First-principles data

Mn₃VTe₄ (P6₃/mmc, hexagonal), (112̄0)-oriented surface by r2SCAN+rVV10 (remark: perhaps lowered by a distortion) → surface energy 0.83 J/m2
PtSO₄ (P4₂/m, tetragonal), (2 0 1)-oriented surface by r2SCAN (remark: may be polar) → surface energy 0.75 J/m2
ZrOS (P213), (110) surface by r2SCAN → surface energy 0.95 J/m2
Mn₃CoGe (P2₁3, cubic), (1 1 1)-oriented surface by r2SCAN → surface energy 1.65 J/m2
FeCoNi₄ (Pmmm, orthorhombic), (0 1 0)-oriented surface by r2SCAN → surface energy 2.62 J/m2
ZrN (P6₃/mmc, hexagonal), (101̄1)-oriented surface by r2SCAN → surface energy 2.19 J/m2
W₂N₃ (Cm, monoclinic), (1 3 0)-oriented surface by r2SCAN → surface energy 2.57 J/m2
Lu2Ta3ReRu8OsSn5 (I-4m2), (118) surface by r2SCAN → surface energy 2.26 J/m2
SiO2 (R-3), (3-1-21) surface by r2SCAN+rVV10 (remark: perhaps lowered by a distortion) → surface energy 1.36 J/m2 [lab value: SiO2 (amorphous): mean surface energy 0.26 J/m² (296 K, total surface energy (enthalpy), heat of solution)]
Bi₂MoO₆ (Cmce, orthorhombic), (1 1 0)-oriented surface by r2SCAN (remark: perhaps lowered by a distortion) → surface energy 0.58 J/m2
NaCdBi (P63mc), (0001) surface by r2SCAN+rVV10 → surface energy 0.44 J/m2
ordered CdTe₀.₅S₀.₅ (I4̄2d, tetragonal), (1 1 0)-oriented surface by r2SCAN+rVV10 → surface energy 0.45 J/m2